Computed values

Q: What does HSE06 on r2SCAN+rVV10 geometries give for Sr₅Ti₄O₁₃:Pb (Ruddlesden-Popper structure, 2 Pb in place of Sr per 2 f.u.) (minimum-energy configuration among those examined, no residual stress, sp. gr. P1̄) (remark: not checked against measurements)?
A: The calculated band gap is 2.75 eV.

Task: estimate the HSE06 on r2SCAN+rVV10 geometries result for O-deficient orthorhombic Pca2_1 HfO₂ with uncompensated vacancies on 3.12% of the O sites ((001) film at +2% biaxial strain, Hf32O62 cell, lowest unconstrained path found for polarization reversal in 32 formula units) (remark: the saddle is unconfirmed).
Answer: calculated band gap (at the transition state) 2.13 eV

Task: estimate the HSE06 on r2SCAN+rVV10 geometries result for polar orthorhombic ZrO₂ (space group 29) with cation-site La at 6.25% and compensating O vacancies on 1.56% of the O sublattice (film orientation (001), -3% biaxial strain, single quasi-random Zr₃₀La₂O₆₃ supercell, lowest unconstrained path located for switching 32 formula units).
Answer: calculated band gap (at the transition state) 5.03 eV

Task: estimate the HSE06 on r2SCAN+rVV10 geometries result for polar orthorhombic (Pca21) Hf0.25Zr0.75O2 with Al on 12.5% of the cation sites and compensating vacancies on 3.12% of the O sites (stress-free, one quasi-random Zr21Hf7Al4O62 cell) (remark: not checked against measurements; a more distorted form of the stress-free polar phase is lower).
Answer: calculated band gap (counting any defect levels) 5.27 eV

Q: What does r²SCAN give for layered hexagonal (held flat) Al0.67Sc0.33N with Ca on 2.08% of the cation sites and Si on 2.08% of the cation sites (stress-free, one quasi-random Al30Sc16SiCaN48 cell) (remark: the same calculation in HSE06 missed its lab check)?
A: The calculated band gap (counting any defect levels) is 2.00 eV.

Q: What does DD-PBE0 on r2SCAN+rVV10 geometries give for RP Sr₄Hf₃O₁₀ (coherently strained (001) film, biaxial ε∥ = +2%, P21/c symmetry) (remark: not checked against measurements; the Ruddlesden-Popper cell can't hold tilts that may lower it)?
A: The calculated band gap is 6.15 eV.

Task: estimate the r2SCAN+rVV10 result for monolayer NbOClBr in the NbOI₂ structure with alternating Cl and Br bridges and metal–metal dimers across the Cl bridges (optimized from a polar starting geometry) (remark: not checked against measurements).
Answer: calculated band gap 1.10 eV

Q: What does HSE06 on r2SCAN+rVV10 geometries give for Sr-Ge codoped zincblende AlN with 8.33% and 8.33% of the cations replaced, respectively (cell and ions relaxed to zero stress, single Al₄₀Sr₄Ge₄N₄₈ SQS cell) (remark: this method missed its lab check)?
A: The calculated band gap (counting any defect levels) is 3.32 eV.

Task: estimate the HSE06 on r2SCAN+rVV10 geometries result for the polar Pca2₁ phase of Hf₀.₅Zr₀.₅O₂ with 12.5 cat.% La and 6.25 cat.% W (0 GPa, one Hf₁₃Zr₁₃La₄W₂O₆₄ quasirandom supercell, spatially uniform +P to −P switching, tetragonal pathway).
Answer: calculated band gap (at the transition state) 3.95 eV

Q: What does PBEsol give for polar orthorhombic (Pca21) ZrO2 with La on 6.25% of the cation sites and Cl on 3.12% of the anion sites (stress-free, one quasi-random Zr30La2O62Cl2 cell) (remark: not checked against measurements)?
A: The calculated band gap (counting any defect levels) is 3.68 eV.

Task: estimate the LDA result for cerium-alloyed rutile TiO₂ containing 1 Ce in place of Ti per 16 formula units (stress-free, space group Fmm2) (remark: not checked against measurements; the rutile cell can't hold a distortion that may lower it; its symmetry isn't settled).
Answer: calculated band gap 1.84 eV

Task: estimate the HSE06 on r2SCAN+rVV10 geometries result for AlN in the flat-layer P6_3/mmc-type hexagonal structure (planarity imposed), with Zn on 8.33% and Hf on 8.33% of cation sites (+1% biaxial strain relative to the wurtzite phase's (0001) plane, one Al₄₀Zn₄Hf₄N₄₈ SQS cell) (remark: this method missed its lab check).
Answer: calculated band gap (counting any defect levels) 3.29 eV

Task: estimate the LDA result for layered hexagonal (held flat) AlN with Be on 12.5% of the cation sites and Zr on 12.5% of the cation sites (stress-free, one quasi-random Al36Be6Zr6N48 cell) (remark: the same calculation in HSE06 missed its lab check).
Answer: calculated band gap (counting any defect levels) 1.08 eV

Q: What does HSE06 on r2SCAN+rVV10 geometries give for cation-anion co-doped m-ZrO₂ (P21/c), Al on 6.25% of cation sites, H on 3.12% of anion sites (cell and ions relaxed to zero stress, single Zr₃₀Al₂O₆₂H₂ SQS cell) (remark: not checked against measurements)?
A: The calculated band gap (counting any defect levels) is 4.91 eV.

Task: estimate the PBEsol result for Pbcn-phase HfO₂:Mg, 3.12% cation-site substitution, 1.56% compensating V_O and 1.56% uncompensated V_O on the O sublattice (cell and ions relaxed to zero stress, single Hf₃₁MgO₆₂ SQS cell) (remark: not checked against measurements).
Answer: calculated band gap (counting any defect levels) 1.73 eV

Task: estimate the HSE06 on r2SCAN+rVV10 geometries result for an α-In2Se3-type monolayer of Al2O3 (relaxed from a polar start, fourfold metal below and sixfold above) (remark: not checked against measurements; another form is lower than the polar one; the conduction edge is a shallow state that may depend on the vacuum's width).
Answer: calculated band gap 4.10 eV

Q: What does HSE06 on r2SCAN+rVV10 geometries give for polar orthorhombic (Pca21) Hf0.5Zr0.5O2 with Ca on 6.25% of the cation sites and compensating vacancies on 3.12% of the O sites (clamped to the polar phase's (001) plane at -2% biaxial strain, in its own lowest orientation, one quasi-random Hf15Zr15Ca2O62 cell) (remark: not checked against measurements)?
A: The calculated band gap (counting any defect levels) is 5.14 eV.

Q: What does PBEsol give for zinc blende Al0.67Sc0.33N with C on 2.08% of the anion sites and O on 2.08% of the anion sites (stress-free, one quasi-random Al32Sc16CN46O cell) (remark: the same calculation in HSE06 missed its lab check)?
A: The calculated band gap (counting any defect levels) is 2.19 eV.

Q: What does PBEsol give for antipolar orthorhombic Pbca Hf₀.₅Zr₀.₅O₂ with cation fractions of 3.12% strontium and 6.25% tantalum (cell and ions relaxed to zero stress, single Zr₁₅Hf₁₄Ta₂SrO₆₄ SQS cell) (remark: not checked against measurements)?
A: The calculated band gap (counting any defect levels) is 3.57 eV.

Q: What does HSE06 on r2SCAN+rVV10 geometries give for orthorhombic Hf₀.₅Zr₀.₅O₂ (space group Pbca, antipolar) (epitaxially strained to the (011) plane of the polar phase at 0% biaxial strain, in its own lowest-energy orientation, single Hf₁₆Zr₁₆O₆₄ SQS) (remark: not checked against measurements)?
A: The calculated band gap is 5.65 eV.

Q: What does HSE06 on r2SCAN+rVV10 geometries give for antipolar orthorhombic Pbca HfO₂ with cation fractions of 6.25% aluminum and 6.25% phosphorus (cell and ions relaxed to zero stress, single Hf₂₈Al₂P₂O₆₄ SQS cell) (remark: not checked against measurements)?
A: The calculated band gap (counting any defect levels) is 5.48 eV.

Task: estimate the HSE06 on r2SCAN+rVV10 geometries result for layered hexagonal (held flat) AlN with Ca on 16.7% of the cation sites and Ge on 16.7% of the cation sites (stress-free, one quasi-random Al32Ca8Ge8N48 cell) (remark: this method missed its lab check).
Answer: calculated band gap (counting any defect levels) 2.58 eV

Task: estimate the HSE06 result for P42/nmc tetragonal HfO₂ containing 3.12% scandium and 3.12% phosphorus on the metal sites (cell and ions relaxed to zero stress, single Hf₃₀ScPO₆₄ SQS cell) (remark: not checked against measurements; the tetragonal cell is distorted, and is tetragonal only on average).
Answer: calculated band gap (counting any defect levels) 6.23 eV

Q: What does HSE06 on r2SCAN+rVV10 geometries give for (Er, F) co-doped anatase TiO₂ (1 Er_Ti + 1 F_O in 16 f.u.) (lowest-energy configuration found, zero stress, space group Pm) (remark: not checked against measurements; 4f levels left out)?
A: The calculated band gap is 3.71 eV.

Q: What does HSE06 on r2SCAN+rVV10 geometries give for wz-GaN:Be,Ti with 4.17% Be and 4.17% Ti as percentages of all cation sites (cell relaxed to zero stress, single Ga₄₄Be₂Ti₂N₄₈ SQS, all units switched together via the layered hexagonal phase)?
A: The calculated band gap (at the transition state) is 2.85 eV.

Q: What does DD-PBE0 on r2SCAN+rVV10 geometries give for perovskite SrHfO3 with 1 Ge for Hf in 8 formula units (stress-free, space group R-3) (remark: not checked against measurements; functionals give different space groups)?
A: The calculated band gap is 6.35 eV.

Task: estimate the r2SCAN+rVV10 result for wurtzite-type ZnO containing Ce at 2.08% of cation sites and charge-balancing cation vacancies at 2.08% of cation sites (cell and ions relaxed to zero stress, single Zn₄₆CeO₄₈ SQS cell) (remark: the same calculation in HSE06 missed its lab check).
Answer: calculated band gap (counting any defect levels) 1.21 eV

Q: What does PBEsol give for GaN in the flat-layer P6_3/mmc-type hexagonal structure (planarity imposed), with Ca on 8.33% and Nb on 4.17% of cation sites (cell and ions relaxed to zero stress, single Ga₄₂Ca₄Nb₂N₄₈ SQS cell) (remark: the same calculation in HSE06 missed its lab check)?
A: The calculated band gap (counting any defect levels) is 1.29 eV.

Q: What does PBEsol give for SrZrO₃ (perovskite, 8 f.u.) with Y-for-Zr substitution (×2) and O vacancy (×1) (lowest-energy configuration found, zero stress, space group Pm) (remark: not checked against measurements)?
A: The calculated band gap is 2.85 eV.

Q: What does HSE06 on r2SCAN+rVV10 geometries give for polar orthorhombic (Pca21) HfO2 with Ba on 6.25% of the cation sites and compensating vacancies on 3.12% of the O sites ((111) film at +2% biaxial strain, one quasi-random Hf30Ba2O62 cell, uniform polarization reversal with oxygen crossing the cation planes, through Pbcm)?
A: The calculated band gap (at the transition state) is 5.04 eV.

Task: estimate the HSE06 on r2SCAN+rVV10 geometries result for polar orthorhombic (Pca21) Hf₀.₇₅Zr₀.₂₅O₂ with Ti on 6.25% of the cation sites (zero external stress, single Hf₂₃Zr₇Ti₂O₆₄ SQS cell, concerted ferroelectric switching by O migration across the cation layers via Pbcm).
Answer: calculated band gap (at the transition state) 4.73 eV

Task: estimate the LDA result for P42/nmc-phase HfO₂ (tetragonal) (film constrained in plane to the (101) net of the polar phase, biaxially strained by +3%, in its own energetically favored orientation) (remark: not checked against measurements; the tetragonal cell is distorted, and is tetragonal only on average).
Answer: calculated band gap 4.68 eV